Calculated properties

Formula; Method; Remark; Energy of the singlet state with respect to the triplet state [kJ/mol]
gaseous Mo(SiH3)CpCl2; PBE0-D3(BJ)//ωB97X-D3(BJ); the singlet is spin-contaminated, so the true gap may be twice this; 9.3